Within PW6B95-D3(BJ)//ωB97X-D3(BJ), the protonolysis channel of the gas-phase MoF6 + (CH3)2NNH2 reaction leading to Mo(CH3N(CH3)NH)F5 + HF (remark: the same calculation in ωB97M-V missed its lab check on activation energies) is found to have an enthalpy of activation at 298 K (singlet pathway, from separated reactants) of 16.8 kJ/mol.

the gas-phase reaction NbCl5 + SiH4 → NbHCl4 + SiH3Cl was studied in CCSD(T)//PBE0-D3(BJ) (remark: not checked against measurements), where its one-step activation enthalpy at 298 K relative to the separated reactants equals 72.5 kJ/mol.

the gas-phase ligand exchange PtCl2(CO)2 + Al(CH3)3 → Pt(CH3)Cl(CO)2 + Al(CH3)2Cl was studied in PW6B95-D3(BJ)//ωB97X-D3(BJ) (remark: not checked against measurements), where its enthalpy of activation at 298 K (singlet pathway, from separated reactants) equals -6.1 kJ/mol.

Within CCSD(T)//PBE0-D3(BJ), the gas-phase reaction Si(CH3)3(OC(CH3)(CHC(CH3)(O))) → Hacac + Si(CH2)(CH3)2 (Hacac: acetylacetone (enol)) (remark: the same calculation in ωB97M-V missed its lab check on main-group barriers) is found to have an activation enthalpy at 298 K (one step) of 304.0 kJ/mol.

the gas-phase reaction Al(C2H5)2(EtCp) → AlH(C2H5)(EtCp) + C2H4 was studied in optB88-vdW//PBE0-D3(BJ) (remark: the same calculation in ωB97M-V missed its lab check on main-group barriers), where its activation enthalpy at 298 K (one step) equals 132.6 kJ/mol.

Within ωB97M-V//ωB97X-D3(BJ), the gas-phase oxidative addition Co(CO)3 + N2H4 → Co(NH2)2(CO)3 (remark: this method missed its lab check on activation energies) is found to have a ΔH‡(298 K) relative to separated reactants on the doublet surface of 100.7 kJ/mol.

Within PBE0-D3(BJ), the gas-phase reaction TaCl4(NHiPr) → TaCl4(NH2) + propene (remark: not checked against measurements) is found to have an enthalpy of activation at 298 K (one step) of 236.7 kJ/mol and a ΔS‡ (298 K, 1 bar), one step of 11 J/(mol K).

the gas-phase reaction SnI4 + H2S → SnI3(SH) + HI was studied in ωB97M(2)//PBE0-D3(BJ) (remark: not checked against measurements; the barrier from the reactants' complex may be much higher), where its one-step activation enthalpy at 298 K relative to the separated reactants equals 106.4 kJ/mol.

the gas-phase reaction GaI3 + HF → GaFI2 + HI was studied in PBE0-D3(BJ) (remark: not checked against measurements; the saddle lies below the separated products; the barrier from the reactants' complex may be much higher), where its one-step activation enthalpy at 298 K relative to the separated reactants equals 33.8 kJ/mol and its activation entropy ΔS‡ at 298 K and 1 bar, elementary step, referenced to the isolated reactants equals -131 J/(mol K).

the gas-phase abstraction Ru(cymene)(tmm) + H → Ru(cyclo[C(CH(CH3)2)CHCHC(CH2)CHCH])(tmm) + H2 (cymene: p-cymene, tmm: trimethylenemethane) was studied in r2SCAN-D4//ωB97X-D3(BJ) (remark: the same calculation in ωB97M-V missed its lab check on activation energies), where its ΔH‡(298 K) relative to separated reactants on the doublet surface equals -9.3 kJ/mol.

Within ωB97M-V//ωB97X-D3(BJ), the gas-phase reaction SiCl3(CH2CH2CH3) + SiF(OH)(OSiH3)2 → SiCl2(CH2CH2CH3)(OSiF(OSiH3)2) + HCl (second reactant: a molecular model of a silanol beside a fluoride; surface modeled: silica) (remark: not checked against measurements; part of the path wasn't followed, so the barrier may be higher) is found to have an enthalpy of activation at 298 K (singlet pathway, from separated reactants) of 54.3 kJ/mol.

Within ωB97M-V//PBE0-D3(BJ), the gas-phase reaction YCp3 + NH3 → YCp2(NH2) + CpH (remark: not checked against measurements; the saddle lies below the separated products; the barrier from the reactants' complex may be much higher) is found to have a one-step activation enthalpy at 298 K relative to the separated reactants of 68.8 kJ/mol, a ΔG^‡ at 298 K, 1 bar for one step, referenced to isolated reactants of 109 kJ/mol, a ΔG^‡ at 500 K, 1 bar for one step, referenced to isolated reactants of 137 kJ/mol and a ΔG^‡ at 700 K, 1 bar for one step, referenced to isolated reactants of 165 kJ/mol.

Within PW6B95-D3(BJ)//ωB97X-D3(BJ), the bimolecular oxidative-addition reaction between Mo(CO)5(g) and HCl(g) producing MoHCl(CO)5(g) (remark: the same calculation in ωB97M-V missed its lab check on activation energies; part of the path wasn't followed, so the barrier may be higher) is found to have an enthalpy of activation at 298 K (singlet pathway, from separated reactants) of -3.0 kJ/mol.

Within PBE0-D3(BJ), the gas-phase reaction TeH(NEt2) → Te + HNEt2 (remark: not checked against measurements; the products need a change of spin) is found to have an enthalpy of activation at 298 K (one step) of 126.4 kJ/mol and a ΔS‡ (298 K, 1 bar), one step of -5 J/(mol K).

the gas-phase reaction Al(OiPr)3 + H2S → Al(OiPr)2(SH) + iPrOH was studied in PBE0-D3(BJ) (remark: not checked against measurements; the saddle lies below the separated products; the reactants first form a complex; the barrier from the reactants' complex may be much higher), where its one-step activation enthalpy at 298 K relative to the separated reactants equals -38.0 kJ/mol and its activation entropy ΔS‡ at 298 K and 1 bar, elementary step, referenced to the isolated reactants equals -154 J/(mol K).

Within PBE0-D3(BJ)//ωB97X-D3(BJ), the gas-phase ligand exchange Ni(tmeda)Cl2 + SiH2Cl2 → NiH(tmeda)Cl + SiHCl3 (tmeda: tetramethylethylenediamine) (remark: not checked against measurements; the saddle lies below the separated products) is found to have a ΔH‡(298 K) relative to separated reactants on the triplet surface of 28.0 kJ/mol.

the gas-phase reaction SnCl2 + HF → SnFCl + HCl was studied in ωB97M(2)//PBE0-D3(BJ) (remark: not checked against measurements; the saddle lies below the separated products; the reactants first form a complex; the barrier from the reactants' complex may be much higher), where its one-step activation enthalpy at 298 K relative to the separated reactants equals -5.3 kJ/mol.

Within r2SCAN-D4//ωB97X-D3(BJ), the gas-phase oxidative addition Pt(CH3)2(cod) + SiH2Cl2 → PtH(SiHCl2)(CH3)2(cod) (cod: 1,5-cyclooctadiene) (remark: the same calculation in ωB97M-V missed its lab check on activation energies) is found to have an enthalpy of activation at 298 K (singlet pathway, from separated reactants) of 45.8 kJ/mol.

Within r2SCAN-D4//PBE0-D3(BJ), the gas-phase reaction AlH2(iBu) → AlH + isobutane (remark: not checked against measurements) is found to have an enthalpy of activation at 298 K (one step) of 275.5 kJ/mol.

Within rev-vdW-DF2//PBE0-D3(BJ), the gas-phase reaction Al(N(CH3)2)2(iPr-amd) → AlH(N(CH3)2)(iPr-amd) + CH3NCH2 (iPr-amd: N,N'-diisopropylacetamidinate) (remark: the same calculation in ωB97M-V missed its lab check on main-group barriers) is found to have an activation enthalpy at 298 K (one step) of 194.3 kJ/mol.

the gas-phase reaction SiH4 + H2O → SiH3(OH) + H2 was studied in CCSD(T)//PBE0-D3(BJ) (remark: not checked against measurements; the barrier from the reactants' complex may be much higher), where its one-step activation enthalpy at 298 K relative to the separated reactants equals 164.4 kJ/mol.

the gas-phase oxidative addition Rh(MeCp) + H2O → RhH(MeCp)(OH) was studied in ωB97M-V//ωB97X-D3(BJ) (remark: this method missed its lab check on activation energies), where its enthalpy of activation at 298 K (singlet pathway, from separated reactants) equals 31.2 kJ/mol.

Within ωB97M(2)//PBE0-D3(BJ), the gas-phase reaction RuCpEt(CO)2 + H2 → RuCpH(CO)2 + C2H6 (remark: not checked against measurements; oxidative addition wasn't searched) is found to have a one-step activation enthalpy at 298 K relative to the separated reactants of 210.6 kJ/mol.

the addition RuO4(g) + CH3OH(g) → RuO2(OHCH2O)(OH)(g) was studied in PBE0-D3(BJ)//ωB97X-D3(BJ) (remark: not checked against measurements; spin-contaminated), where its enthalpy of activation at 298 K (singlet pathway, from separated reactants) equals 53.9 kJ/mol.